DFT results

With PBEsol, we obtain for the interstitially O-doped (2 $\bar{3}$ 5)/($\bar{1}$ 0 $\bar{1}$) asymmetric GB (104°) in the MnP-type phase of NiSi (site ranked 141 of 156 from the most stable by a learned potential, 0.79 solute atoms per nm²) (remark: not checked against measurements; may depend on the cell's size) a segregation energy relative to the most stable site in bulk NiSi (negative if bound) of -0.20 eV.